cadmium(II) selenide (P6$_3$/mmc, No. 194) | PBE | shear modulus (Hill average) 14.45 GPa | Young's modulus (Hill average) 39.32 GPa | energy relative to the P3221 structure -1.35 meV/atom; vs measured: CdSe (P63mc): shear modulus 15.3 GPa, Young's modulus 42 GPa
Ta$_4$VCr$_2$N$_7$ (C2/m, No. 12) | vdW-DF-cx (remark: doubtful) | magnetic moment 0.21 μB per atom
Li$_2$TaNbO$_6$ (R-3, No. 148), P = 5 GPa | PBE | electron effective mass 0.64 electron masses
OsCoSb$_4$ (P2/m, No. 10) | PBE (remark: doubtful) | density of states within about 0.2 eV of the Fermi level 0.172 states/eV per atom